formula  symmetry  functional  upper limit of the energy barrier to polarisation reversal [meV per atom]  polar double-well depth (upper bound) [meV per atom]  upper bound on the ideal switching field [MV/cm]  energy difference ΔE (non-polar reference minus polar structure) [meV per atom]
Pb2B2O5  P1  r2SCAN  199  101  129  101
CaAlSiN3  #4  r2SCAN  287  281  61.4  287